DFT results

At the rev-vdW-DF2 level, TiI4 adsorbed on Al-terminated Al3Ti(110) precovered with 7.1 CH3 per nm² (1.4 nm² cell) (remark: the layer has a lower arrangement that the search missed; the search may have missed a lower arrangement of the layer; the layer is metastable) shows a work function change on adsorption of 0.10 eV and a highest harmonic wavenumber of the adsorbate of 318 cm-1. According to rev-vdW-DF2, an atom of tantalum bound to the aluminum-terminated (110) face of Al₃Ta already covered with 8.6 carbon atoms per square nanometer (1.4 nm² cell) (remark: the surface itself rearranges; an adsorbed atom has sunk below the surface; the layer has a lower arrangement that the search missed; may include a further rebuilding of the surface) has a work function change on adsorption of 0.09 eV and a highest harmonic wavenumber of the adsorbate of 178 cm-1. At the rev-vdW-DF2 level, Al(C₂H₅)Cl on Al-terminated NiAl(100) shows a work function change on adsorption (one adsorbate per 1.0 nm²) of 0.08 eV and a highest harmonic wavenumber of the adsorbate of 2979 cm-1. According to rev-vdW-DF2, Al(Me-amd)Cl adsorbed on Al-terminated Ni2Al3(10-11) (Me-amd: N,N'-dimethylacetamidinate) has a work function change on adsorption (one adsorbate per 1.21 nm²) of 0.20 eV and a highest harmonic wavenumber of the adsorbate of 3006 cm-1. At the rev-vdW-DF2 level, MoCl₄ on C₂H₅-precovered Mo(110) (3.6 C₂H₅/nm²) (1.12 nm² cell) (remark: it may split as it lands) shows a work function change on adsorption of 0.50 eV.